Calculated properties

compound & case & method & remark & result \\
\hline
SiO$_2$ (amorphous) & one Ne atom, at one cell's lowest site, centred 2.95 Å from the nearest atom of the undisturbed glass, closest contact Ne to O 2.97 Å, at rest & r2SCAN+rVV10 & a learned potential made the glass & rigid-host harmonic ω$_{max}$ of the guest 80 cm⁻¹; harmonic wavenumber ν̃ of the 2nd highest guest mode in a rigid glass matrix 50 cm⁻¹; 3rd highest harmonic eigenfrequency of the guest with the glass immobilised 40 cm⁻¹ \\
hydrogenated amorphous SiCN with 39 atomic percent hydrogen (simulated as Si$_{36}$N$_{22}$C$_{28}$H$_{54}$) & one CH4 molecule, at one cell's lowest site, centred 2.81 Å from the nearest atom of the undisturbed glass, closest contact H to H 2.33 Å, at rest & r2SCAN+rVV10 & the glass is a bond-switching model & rigid-host harmonic ω$_{max}$ of the guest 3120 cm⁻¹; harmonic wavenumber ν̃ of the 2nd highest guest mode in a rigid glass matrix 3120 cm⁻¹; 3rd highest harmonic eigenfrequency of the guest with the glass immobilised 3110 cm⁻¹; harmonic vibrational frequency of the guest's 4th highest mode with the glass atoms frozen 2990 cm⁻¹; harmonic vibrational frequency of the guest's 5th highest mode with the glass atoms frozen 1540 cm⁻¹; harmonic vibrational frequency of the guest's 6th highest mode with the glass atoms frozen 1540 cm⁻¹ \\
amorphous phosphosilicate with a 1:8 phosphorus-to-silicon atom ratio (represented by Si$_{32}$P$_4$O$_{74}$) & one CH4 molecule, at one cell's bottleneck, centred 2.82 Å from the nearest atom of the undisturbed glass, closest contact H to O 2.44 Å, at the transition state & r2SCAN+rVV10 & the glass is a bond-switching model; bonds of the glass change; the gas only turns or shifts at the saddle; counted from a lower form of the glass; one of the path's saddles is unconfirmed, so the barrier may be too low & rigid-host harmonic ω$_{max}$ of the guest 3190 cm⁻¹; harmonic wavenumber ν̃ of the 2nd highest guest mode in a rigid glass matrix 3180 cm⁻¹; 3rd highest harmonic eigenfrequency of the guest with the glass immobilised 3170 cm⁻¹; harmonic vibrational frequency of the guest's 4th highest mode with the glass atoms frozen 3050 cm⁻¹; harmonic vibrational frequency of the guest's 5th highest mode with the glass atoms frozen 1560 cm⁻¹; harmonic vibrational frequency of the guest's 6th highest mode with the glass atoms frozen 1550 cm⁻¹ \\
OSG (SiCOH) with one methyl group per three Si atoms (modeled as Si$_{30}$C$_{10}$O$_{55}$H$_{30}$) & one H2O molecule, at one cell's bottleneck, centred 1.13 Å from the nearest atom of the undisturbed glass, closest contact H to O 1.84 Å, at the transition state & r2SCAN+rVV10 & the glass is a bond-switching model & rigid-host harmonic ω$_{max}$ of the guest 3820 cm⁻¹; harmonic wavenumber ν̃ of the 2nd highest guest mode in a rigid glass matrix 3640 cm⁻¹; 3rd highest harmonic eigenfrequency of the guest with the glass immobilised 1620 cm⁻¹; harmonic vibrational frequency of the guest's 4th highest mode with the glass atoms frozen 650 cm⁻¹; harmonic vibrational frequency of the guest's 5th highest mode with the glass atoms frozen 340 cm⁻¹; harmonic vibrational frequency of the guest's 6th highest mode with the glass atoms frozen 290 cm⁻¹ \\
HfSiO$_4$ (amorphous) & one Ar atom, at one cell's bottleneck, in a ring of 2 Hf, 6 Si and 8 O atoms, centred 1.48 Å from the nearest atom of the undisturbed glass, closest contact Ar to O 2.48 Å, at the transition state & r2SCAN+rVV10 & a learned potential made the glass; bonds of the glass change & rigid-host harmonic ω$_{max}$ of the guest 260 cm⁻¹; harmonic wavenumber ν̃ of the 2nd highest guest mode in a rigid glass matrix 160 cm⁻¹ \\
low-k organosilicate glass (SiCOH) with a 2:3 CH3:Si ratio (Si$_{27}$C$_{18}$O$_{45}$H$_{54}$ supercell) & one Cl2 molecule, at one cell's bottleneck, centred 1.57 Å from the nearest atom of the undisturbed glass, closest contact Cl to H 2.40 Å, at the transition state & r2SCAN+rVV10 & the glass is a bond-switching model; for the intact gas, which may also react with the glass & rigid-host harmonic ω$_{max}$ of the guest 530 cm⁻¹; harmonic wavenumber ν̃ of the 2nd highest guest mode in a rigid glass matrix 180 cm⁻¹; 3rd highest harmonic eigenfrequency of the guest with the glass immobilised 110 cm⁻¹; harmonic vibrational frequency of the guest's 4th highest mode with the glass atoms frozen 110 cm⁻¹; harmonic vibrational frequency of the guest's 5th highest mode with the glass atoms frozen 80 cm⁻¹ \\
a-SiC:H with 42 at.% H (modeled as Si$_{40}$C$_{44}$H$_{60}$) & one triplet O2 molecule, at one cell's bottleneck, in a ring of 9 Si and 9 C atoms, centred 1.55 Å from the nearest atom of the undisturbed glass, closest contact O to H 1.79 Å, at the transition state & r2SCAN+rVV10 & the glass is a bond-switching model; the search can miss sites where the gas takes an electron or reacts & rigid-host harmonic ω$_{max}$ of the guest 1490 cm⁻¹; harmonic wavenumber ν̃ of the 2nd highest guest mode in a rigid glass matrix 340 cm⁻¹; 3rd highest harmonic eigenfrequency of the guest with the glass immobilised 220 cm⁻¹; harmonic vibrational frequency of the guest's 4th highest mode with the glass atoms frozen 180 cm⁻¹; harmonic vibrational frequency of the guest's 5th highest mode with the glass atoms frozen 130 cm⁻¹ \\
FSG (SiOF) with 7 at.% F (modeled as Si$_{36}$F$_8$O$_{68}$) & one Kr atom, at one cell's bottleneck, in a ring of 11 Si and 11 O atoms, centred 1.65 Å from the nearest atom of the undisturbed glass, closest contact Kr to F 2.71 Å, at the transition state & r2SCAN+rVV10 & the glass is a bond-switching model & rigid-host harmonic ω$_{max}$ of the guest 170 cm⁻¹; harmonic wavenumber ν̃ of the 2nd highest guest mode in a rigid glass matrix 100 cm⁻¹ \\
amorphous SiBCN with 8 at.% H (Si$_{28}$B$_{24}$N$_{54}$C$_8$H$_{10}$ model) & one H2 molecule, at one cell's bottleneck, in a ring of 4 Si, 5 B and 9 N atoms, centred 1.78 Å from the nearest atom of the undisturbed glass, closest contact H to H 1.84 Å, at the transition state & r2SCAN+rVV10 & the glass is a bond-switching model; for the intact gas, which may also react with the glass & rigid-host harmonic ω$_{max}$ of the guest 4360 cm⁻¹; harmonic wavenumber ν̃ of the 2nd highest guest mode in a rigid glass matrix 560 cm⁻¹; 3rd highest harmonic eigenfrequency of the guest with the glass immobilised 460 cm⁻¹; harmonic vibrational frequency of the guest's 4th highest mode with the glass atoms frozen 330 cm⁻¹; harmonic vibrational frequency of the guest's 5th highest mode with the glass atoms frozen 170 cm⁻¹ \\
hydrogenated amorphous silicon nitride (SiN:H) with 20% H (modelled as Si44N62H26) & one H2O molecule, at one cell's lowest site, centred 2.12 Å from the nearest atom of the undisturbed glass, closest contact H to N 1.88 Å, at rest & r2SCAN+rVV10 & the glass is a bond-switching model; for the intact gas, which may also react with the glass & rigid-host harmonic ω$_{max}$ of the guest 3780 cm⁻¹; harmonic wavenumber ν̃ of the 2nd highest guest mode in a rigid glass matrix 3380 cm⁻¹; 3rd highest harmonic eigenfrequency of the guest with the glass immobilised 1610 cm⁻¹; harmonic vibrational frequency of the guest's 4th highest mode with the glass atoms frozen 750 cm⁻¹; harmonic vibrational frequency of the guest's 5th highest mode with the glass atoms frozen 510 cm⁻¹; harmonic vibrational frequency of the guest's 6th highest mode with the glass atoms frozen 340 cm⁻¹ \\
Si$_{42}$C$_{10}$O$_{64}$ model of amorphous silicon oxycarbide containing 9 at.% carbon and no hydrogen & one CO2 molecule, at one cell's bottleneck, in a ring of 9 Si and 9 O atoms, centred 2.43 Å from the nearest atom of the undisturbed glass, closest contact C to O 2.52 Å, at the transition state & r2SCAN+rVV10 & the glass is a bond-switching model; for the intact gas, which may also react with the glass & rigid-host harmonic ω$_{max}$ of the guest 2420 cm⁻¹; harmonic wavenumber ν̃ of the 2nd highest guest mode in a rigid glass matrix 1360 cm⁻¹; 3rd highest harmonic eigenfrequency of the guest with the glass immobilised 640 cm⁻¹; harmonic vibrational frequency of the guest's 4th highest mode with the glass atoms frozen 620 cm⁻¹; harmonic vibrational frequency of the guest's 5th highest mode with the glass atoms frozen 230 cm⁻¹; harmonic vibrational frequency of the guest's 6th highest mode with the glass atoms frozen 160 cm⁻¹ \\
a-C:H with a hydrogen content of 36 at.% (simulation cell C$_{96}$H$_{54}$) & one H2 molecule, at one cell's lowest site, centred 2.67 Å from the nearest atom of the undisturbed glass, closest contact H to H 2.69 Å, at rest & r2SCAN+rVV10 & the glass is a bond-switching model & rigid-host harmonic ω$_{max}$ of the guest 4300 cm⁻¹; harmonic wavenumber ν̃ of the 2nd highest guest mode in a rigid glass matrix 290 cm⁻¹; 3rd highest harmonic eigenfrequency of the guest with the glass immobilised 240 cm⁻¹; harmonic vibrational frequency of the guest's 4th highest mode with the glass atoms frozen 150 cm⁻¹; harmonic vibrational frequency of the guest's 5th highest mode with the glass atoms frozen 120 cm⁻¹ \\
hydrogenated amorphous SiCN with 21 atomic percent hydrogen (simulated as Si$_{46}$N$_{32}$C$_{26}$H$_{28}$) & one He atom, at one cell's lowest site, centred 2.37 Å from the nearest atom of the undisturbed glass, closest contact He to H 2.39 Å, at rest & r2SCAN+rVV10 & the glass is a bond-switching model & rigid-host harmonic ω$_{max}$ of the guest 190 cm⁻¹; harmonic wavenumber ν̃ of the 2nd highest guest mode in a rigid glass matrix 90 cm⁻¹; 3rd highest harmonic eigenfrequency of the guest with the glass immobilised 70 cm⁻¹ \\
amorphous BN with sp² bonding & one NH3 molecule, at one cell's lowest site, centred 2.39 Å from the nearest atom of the undisturbed glass, closest contact N to B 1.55 Å, at rest & r2SCAN+rVV10 & the glass is a bond-switching model; bonds of the glass change; for the intact gas, which may also react with the glass; counted from a lower form of the glass & rigid-host harmonic ω$_{max}$ of the guest 3450 cm⁻¹; harmonic wavenumber ν̃ of the 2nd highest guest mode in a rigid glass matrix 3330 cm⁻¹; 3rd highest harmonic eigenfrequency of the guest with the glass immobilised 2310 cm⁻¹; harmonic vibrational frequency of the guest's 4th highest mode with the glass atoms frozen 1590 cm⁻¹; harmonic vibrational frequency of the guest's 5th highest mode with the glass atoms frozen 1560 cm⁻¹; harmonic vibrational frequency of the guest's 6th highest mode with the glass atoms frozen 1460 cm⁻¹ \\
amorphous Si4O5N2 & one HF molecule, at one cell's lowest site, centred 2.52 Å from the nearest atom of the undisturbed glass, closest contact H to O 1.62 Å, at rest & r2SCAN+rVV10 & a learned potential made the glass; for the intact gas, which may also react with the glass & rigid-host harmonic ω$_{max}$ of the guest 3370 cm⁻¹; harmonic wavenumber ν̃ of the 2nd highest guest mode in a rigid glass matrix 820 cm⁻¹; 3rd highest harmonic eigenfrequency of the guest with the glass immobilised 750 cm⁻¹; harmonic vibrational frequency of the guest's 4th highest mode with the glass atoms frozen 210 cm⁻¹; harmonic vibrational frequency of the guest's 5th highest mode with the glass atoms frozen 140 cm⁻¹; harmonic vibrational frequency of the guest's 6th highest mode with the glass atoms frozen 60 cm⁻¹ \\